trigonal ordered VSe0.5Te1.5 [P-3m1], on the lattice of W2SeTe3; DFT (LDA); total magnetic moment per atom 0.23 μB/atom
tetragonal strontium zirconium ruthenium oxide (Sr2ZrRuO6) [P4/mmm], -1% uniaxial strain along [001]; DFT (PBEsol) (remark: doubtful); total magnetic moment per atom 0.04 μB/atom
cubic copper chromium aluminum telluride (CuCr4AlTe8) [F-43m], +2.4% uniaxial strain along [110]; DFT (PBE); total magnetic moment per atom 0.85 μB/atom
trigonal CoRu2 intermetallic [P-3m1]; DFT (PBEsol); total magnetic moment per atom 0.31 μB/atom
hexagonal manganese iron germanide (MnFeGe) [P63/mmc], +6.75% shear strain between [1-100] and [0001]; DFT (PBEsol); total magnetic moment per atom 0.91 μB/atom
monoclinic rubidium thallium vanadium oxide (RbTlV2O6) [Pm]; DFT (r2SCAN); total magnetic moment per atom 0.00 μB/atom
orthorhombic strontium cobalt oxide (SrCo2O3) [Cmmm], +1.6% biaxial strain in the (010) plane; DFT (PBE); total magnetic moment per atom 0.57 μB/atom
monoclinic sodium cobalt iron fluoride (Na2CoFeF6) [C2/m]; DFT (PBE); total magnetic moment per atom 0.70 μB/atom
rhombohedral SbFeO3 [R3m], +1.5% uniaxial strain along [0001]; DFT (r2SCAN); total magnetic moment per atom 0.00 μB/atom
hexagonal cesium vanadium bromide (CsVBr3) [P63/mmc]; DFT (LDA) (remark: not the ground state); total magnetic moment per atom 0.45 μB/atom
rhombohedral lead iron zirconium oxide (PbFe2ZrO6) [R3], +2% uniaxial strain along [0001]; DFT (PBEsol); total magnetic moment per atom 0.00 μB/atom
tetragonal strontium ruthenium niobium oxide (Sr2RuNbO6) [I4/m]; optB88-vdW; total magnetic moment per atom 0.09 μB/atom
cubic manganese copper antimonide (MnCuSb) [F-43m]; optB86b-vdW (remark: not the ground state); total magnetic moment per atom 1.42 μB/atom
MnI2 [C2/m], +3.6% uniaxial strain along [010]; DFT (LDA); total magnetic moment per atom 0.00 μB/atom
monoclinic VMnAs2Br2 [Pm], +1.5% shear strain between [010] and [001]; DFT (PBEsol); total magnetic moment per atom 0.66 μB/atom
hexagonal VBN2 [P-6m2]; rVV10 (remark: not the ground state); total magnetic moment per atom 0.40 μB/atom
orthorhombic Y2Fe5Ni5 intermetallic [Amm2], +3% biaxial strain in the (001) plane, other dimensions held; DFT (PBE); total magnetic moment per atom 1.19 μB/atom
trigonal gadolinium yttrium oxide (GdYO3) [P3m1], on the lattice of LaYO3; DFT (r2SCAN); total magnetic moment per atom 1.40 μB/atom
L12 MnPd3 [Pm-3m]; DFT (r2SCAN); total magnetic moment per atom 1.24 μB/atom
orthorhombic lutetium iron cobalt carbide (Lu2FeCoC2) [Pmmm], -1.2% biaxial strain in the (100) plane; DFT (PBEsol); total magnetic moment per atom 0.22 μB/atom
CoPt [P-6m2], on the lattice of CoCu; DFT (PBEsol); total magnetic moment per atom 1.00 μB/atom; vs observed: unstrained CoPt (CuAu type, P4/mmm): saturation moment per atom = 1 μB (0 K, ordered state)
tetragonal Fe [I4/mmm], +1% biaxial strain in the (001) plane; SCAN; total magnetic moment per atom 0.00 μB/atom; vs observed: Fe (bct, I4/mmm): saturation moment per atom = 2.2 μB (40 K, 0.8 nm film on MgO(001), Au capped, polarised neutron reflection)
orthorhombic strontium yttrium iron oxide (Sr2Y2Fe4O11) [Cmmm]; PBE+U; total magnetic moment per atom 0.00 μB/atom
orthorhombic FeIrNi2 intermetallic [Pmm2], +1.5% uniaxial strain along [010], other dimensions held; DFT (PBE); total magnetic moment per atom 1.06 μB/atom
cubic neodymium selenide (NdSe) [Fm-3m], on the lattice of NdTe; hybrid DFT (HSE06); total magnetic moment per atom 1.85 μB/atom
cubic TiMoCu intermetallic [F-43m]; WC; total magnetic moment per atom 0.77 μB/atom
NiAs-type CrSb [P63/mmc], started as P63/mmc; DFT (PBE) (remark: doubtful: a reported test of magnetic order or of stability may not show what is said of it); total magnetic moment per atom 1.40 μB/atom
LiNiO2 [P-4m2]; DFT (PBEsol); total magnetic moment per atom 0.15 μB/atom
monoclinic hafnium vanadium selenide (HfVSe4) [P21/c]; DFT (r2SCAN); total magnetic moment per atom 0.18 μB/atom
Ru2Rh3Co3 [P3m1], +3% biaxial strain in the (0001) plane; WC; total magnetic moment per atom 0.79 μB/atom
NaCrO2 [C2/m], at 12 GPa; revTPSS; total magnetic moment per atom 0.00 μB/atom
orthorhombic Fe2Mn3Ni3 intermetallic [Pmmm]; DFT (PBEsol) (remark: doubtful); total magnetic moment per atom 0.90 μB/atom